formula	symmetry	case	theory	remark	computed band gap [eV]
monoclinic Co$_{4}$Ag$_{4}$CuRu$_{3}$	#8	-	HSE06	-	0.00
rhombohedral Pd$_{3}$Se$_{2}$	#155	-	optB88-vdW	-	0.00
monoclinic Ba$_{2}$HgO$_{3}$	#15	-	HSE06	-	2.57
monoclinic BiSb$_{3}$SeTe$_{5}$	#8	two-dimensional crystal, 1-layer-thick film	r2SCAN+D4	-	0.96
orthorhombic Sr$_{2}$TaTiNi$_{2}$As$_{4}$	#21	-	LDA	-	0.00
orthorhombic Rb$_{2}$Mg$_{2}$BiAs	#74	-	HSE06	-	1.20
monoclinic In$_{5}$Ga$_{3}$Te$_{4}$Se$_{4}$	#8	two-dimensional crystal, 2-layer-thick film	rVV10	-	0.57
rhombohedral Ba$_{4}$SSe$_{3}$	#166	(11$\bar{2}$0) surface, film thickness 9.2 Å	HSE06	-	2.85
Zr4GaSnC2	P-6m2	-	HSE12s	-	0.00
FeCuAs₂O₆	R3, No. 146	-	HSE06	doubtful: the cells may be in different spin or electronic states, so their differences needn't come from the stated change	0.52
orthorhombic PtSi$_{2}$	#58	(110) surface, film thickness 12.3 Å	HSE06	-	0.00
cubic ScNi	#221	(110) surface, film thickness 4.4 Å	PBEsol+DMFT	-	0.00
monoclinic CdZn$_{3}$Se$_{2}$Te$_{2}$	#8	(010) surface, film thickness 10.5 Å	HISS	-	2.74
orthorhombic Ga$_{3}$As$_{2}$N	#36	-	r2SCAN0	-	2.46
Zr2VTe6	C2/m	sheet, 2 layers	r2SCAN+rVV10	-	0.00
VMo4	C2/m	(100) surface, 12.6 Å film	MS-PBEl	-	0.00
Te2AsPS	C2/m	-	HSE06+D3(BJ)	-	0.80
rhombohedral SrCa$_{2}$In$_{4}$O$_{9}$	#155	-	HSE06	-	3.09
La$_{3}$Ti$_{2}$N$_{6}$	-	(101) thin film, approximately 8 Å thick, indexed in the ordered unit cell, with V on the outermost Ti sites	HISS	-	1.83
tetragonal Ba$_{3}$MgAg$_{2}$	#123	-	HISS	-	0.00
monoclinic BaIrCu	#12	-	MS1	-	0.00
orthorhombic CaIrIn$_{4}$	#51	-	r2SCAN+SOC	-	0.00
monoclinic NbCrB$_{8}$	#12	-	rSCAN	-	0.00
monoclinic HfZr$_{2}$STe$_{5}$	#8	two-dimensional crystal, 1-layer-thick film	HSE03	-	0.00
trigonal KRhTe$_{2}$	#164	-	HSE06	-	0.97
cubic RuPdP	#216	(110) surface, film thickness 7.8 Å	optB88-vdW	-	0.00
Co3Si	-	(100) film, about 8 Å thick, with Ni for the outermost Co	HSE12s	-	0.00
Ca3In2As4	C2/m	-	HSE06	-	1.09
cubic MgCd$_{3}$S$_{4}$	#215	-	PBEsol0	-	3.26
Al2TeS	P4/mmm	-	HSEsol	-	0.00
trigonal Ba$_{2}$Rh	#164	-	PBEsol	-	0.00
Mg4PdAl	-	(100) film, about 10 Å thick, with Cd for the outermost Mg	MS-B86bl	-	0.00